First-principles data

formula; system; theory; remark; log10(k/s⁻¹) from the adsorbed state at 250 °C
amorphous HfO2 surface bearing 6.7 OH groups per nm²; "reaction HfCl4 → HfCl3* + Cl* at a full inhibitor layer of benzoic acid (bound by PhCOOH + OH* → C7H5O2* + H2O; 5.0 per nm²), less one molecule per cell,, 10 Pa gas pressure, 1.19 nm² cell"; transition-state theory on HSE06-D3(BJ)//r2SCAN+rVV10; "not checked against measurements; from a constrained structure, not a true saddle; one patch of a glass that a learned potential made; the top may be a constrained point on the way into the layer; with estimated vibrations"; 5.0
amorphous Al2O3 surface bearing 7.2 OH groups per nm²; "reaction O-[C3H9Si]* + MoO2(acac)2 → O-MoO(acac)2(O[C3H9Si])* (MoO2(acac)2 = bis(acetylacetonato)dioxomolybdenum) at a full inhibitor layer of (dimethylamino)trimethylsilane (bound by SiMe3(NMe2) + H* → SiC3H9* + C2H7N; 2.7 per nm²), 10 Pa gas pressure, 1.11 nm² cell"; transition-state theory on rev-vdW-DF2//r2SCAN+rVV10; "not checked against measurements; one patch of a glass that a learned potential made; the slab has a lower form; with estimated vibrations"; -7.8
amorphous SiO2 surface bearing 4.1 OH groups per nm²; "reaction O-[C6H15Si]* + Ru(EtCp)2 → O-Ru(EtCp)* + [C6H15Si]EtCp (Ru(EtCp)2 = bis(ethylcyclopentadienyl)ruthenium) at a full inhibitor layer of (tert-butyl)(dimethylamino)dimethylsilane (bound by SiMe2(tBu)(NMe2) + H* → SiC6H15* + C2H7N; 2.1 per nm²), 10 Pa gas pressure, 1.45 nm² cell"; transition-state theory on ωB97M-V//r2SCAN+rVV10; "not checked against measurements; from a constrained structure, not a true saddle; one patch of a glass that a learned potential made; the slab has a lower form; with estimated vibrations"; -50.2
W(110) (clean surface); "reaction W(CO)6 → W(CO)5* + CO* at a full inhibitor layer of butanethiol (bound by BuSH → C4H9S* + ½ H2; 6.1 per nm²), 10 Pa gas pressure, 1.48 nm² cell"; transition-state theory on optB88-vdW//r2SCAN+rVV10; "not checked against measurements; from a constrained structure, not a true saddle; other bonds change too; the inhibitors move aside, over an unknown barrier; the top may be a constrained point on the way into the layer; with estimated vibrations"; -45.8